Relaxed structures from a DFT study of the gas-phase protolysis Rh(OH)Cl2 + H2O → Rh(OH)2Cl + HCl

They can include metastable forms and fragments. Learned potentials proposed many of the starting structures.

A free molecule (2 Cl, 1 H, 1 O and 1 Rh atoms, triplet), relaxed in ωB97X-D3(BJ):
5
pbc="F F F"
Rh 0.079 -0.128 0.592
Cl 0.75 0.467 2.598
Cl 0.473 1.582 -0.746
O -0.62 -1.138 -0.773
H -0.682 -0.783 -1.672

The reactants' complex (2 Cl, 3 H, 2 O and 1 Rh atoms, singlet), relaxed in ωB97X-D3(BJ):
8
pbc="F F F"
Rh 0.747 -0.347 -0.101
Cl 2.197 -0.503 -1.772
Cl -0.587 -1.968 -0.735
O 0.132 1.369 -0.452
H 0.29 1.579 -1.386
O -0.556 -0.105 1.593
H -1.251 -0.774 1.472
H -0.973 0.749 1.381
